Calculated properties

TaNb2AsP2 in Cm, +2% uniaxial strain along [100] | r²SCANh | calculated bandgap energy 0.00 eV